the reaction CH3CH2CH2* → CH3CHCH2* + H* on Rh(100)
functional: r2SCAN+rVV10//rev-vdW-DF2
remark: the same calculation in rev-vdW-DF2 missed its lab check
activation barrier from the adsorbed reactant: 0.27 eV

amorphous SiOₓ with x = 1.75 (modelled as Si40O70), reaction Si-O + HCl → Si-Cl + H-O of one molecule with one Si-O bond, at one 1.65 Å bond picked for a low transition state, with the attacked Si bonded to 3 O and 1 Si, and the leaving O to 2 Si at an angle of 146° to the bond, before the molecule comes
functional: r2SCAN+rVV10
remark: the glass is a bond-switching model
Bader charge of the attacked Si: 2.42 e
Bader charge of the leaving O: -1.64 e

β-Si3N4(0001) with a mixed termination of 6.0 NH2 nm⁻² and 6.0 NH nm⁻², etch step (*N)ZrF3 + HF(g) → *NH + ZrF4(g) (HF breaking the last Zr-N back bond; once the site has reacted with 2 HF; Zr in place of the reacting Si atom; the site also has a dative bond to *NH2), 1.50 nm² surface cell
functional: r2SCAN+rVV10
remark: not checked against measurements
adsorption energy before reaction (negative if bound): -0.88 eV

cleavage of the Si–Ge bond by aqueous OH⁻ in the SiH2(GeH3)-GeH3 cluster model of SiGe, 1 additional explicit water molecule(s), etchant 1 mol/L, associative pathway
functional: PBE0-D3(BJ)/SMD//B3LYP-D4
remark: this method missed its lab check; with so few waters the separated reactants lie too high, so the etchant seems too reactive
Gibbs energy of the product complex relative to the separated reactants (25 °C): -53.3 kJ/mol

CH2CC(ads) → CH2(ads) + C2(ads) on mixed-terminated (Si/Ti) Ti5Si3(0001)
functional: RPBE//rev-vdW-DF2
remark: the program warned about an electronic state
activation barrier from the adsorbed reactant: 1.09 eV

reaction Ni(acac)2* → Ni(CH3C(O)CHC(CH2)O)(acac)* + H* on Ni/Si-terminated NiSi(111) precovered with 2.6 N(CH3)2 per nm², 1.54 nm² cell, acac: acetylacetonate
functional: harmonic transition-state theory on RPBE//rev-vdW-DF2
remark: the layer rearranges into a higher form than its reference, and a lower one may exist; an adsorbed state may be short-lived; a lower path, on which other bonds change too, may exist; only an estimate, as no saddle converged; may be too fast, as any rise to the separated fragments isn't counted; the reactant is unbound in this method, so this means little
log10 of the forward rate constant in s⁻¹ (200 °C): -3.8
log10 of the forward rate constant in s⁻¹ (300 °C): -0.8
log10 of the forward rate constant in s⁻¹ (400 °C): 1.3

monoclinic hafnium oxide, (C_O–Si_Hf) defect complex, O sublattice position coordinated by 4 Hf atoms, mean separation 2.20 Å, total spin magnetization 1 μB (charge state -1), 0 μB (charge state -2)
functional: HSE06
remark: one charge is never the lowest (negative U); the host also self-traps holes; such energies were too low in their lab check
vertical emission energy if radiative (hole capture at charge -2): 2.30 eV
vertical photoionization energy (hole release from charge -1): 4.46 eV

single Pt impurity in carbon-doped silicon oxide (SiCOH) with 25% CH2 bridging, ensemble mean over amorphous models, lowest-energy site in each
functional: PBEsol on r2SCAN geometries
remark: not checked against measurements; the glass is a bond-switching model
transition level above valence band (+2/+1): 0.24 eV
transition level above valence band (+1/0): 0.57 eV
transition level above valence band (0/-1): 4.31 eV

aqueous oxidation of the Si-Sb bond of SiF3-SbH2 (a cluster model of antimony-doped silicon) by HO2⁻, stepwise oxidative pathway, 1 M etchant, 3 added explicit waters
functional: ωB97M-V/C-PCM//B3LYP-D4
remark: this method missed its lab check
Gibbs energy of the reactant complex relative to the separated reactants (25 °C): 20.7 kJ/mol
Gibbs energy of the intermediate relative to the separated reactants (adduct, 25 °C): -68.3 kJ/mol
Gibbs energy of the second transition state relative to the separated reactants (Sb-O forms, Si-Sb breaks, O-O breaks and H transfer, 25 °C): -44.6 kJ/mol
Gibbs energy of the product complex relative to the separated reactants (25 °C): -492.2 kJ/mol

O vacancy in amorphous In–Hf–O with a cation ratio In:Hf of 5:1, EF = E_CBM, μ = ½E(O2)
functional: DD-PBE0
remark: a learned potential made the glass; not checked against measurements
standard deviation over sites of the formation energy (charge +2): 0.53 eV

a-InGaZnO4 (6.9 OH/nm²), band of the symmetric Zn-O stretch of OH bonded to two Zn (one mode per cell) at the reacting site after the step O-H* + O-AlCl2* → (O)2AlCl* + HCl (earlier: AlCl3 monomer binds at O-H and loses Cl as HCl), cell area 1.2 nm²
functional: GGA-PBEsol
remark: not checked against measurements; one small patch, and a learned potential made the glass; other bonds also changed, which the equation doesn't show; the product may have lower forms; less sure, as it couples to atoms that were held; rough, from few k-points
infrared intensity (per cell, summed over both in-plane directions): 60 km/mol

H_i near the interface between amorphous SiO2 and β-Ga2O3(-201), 5.2 Å into the β-Ga2O3 from interface 2, bonded to 1 O at charge +1, bonded to 2 Ga at charge -1, Fermi level at the VBM of β-Ga2O3, against H2 molecules
functional: r²SCAN
remark: one site in one model; not checked against measurements
formation energy (charge +1): -1.81 eV
formation energy (charge -1): 4.14 eV